DFT results

wolframite nickel tungstate, FM ordering / DFT-PBEsol / net spin moment: 0.3 μB/atom
zirconium chromium niobium nitride ZrCr₄Nb₃N₈ (R3m), at a pressure of 10 GPa / DFT (LDA) / net spin moment: 0.4 μB/atom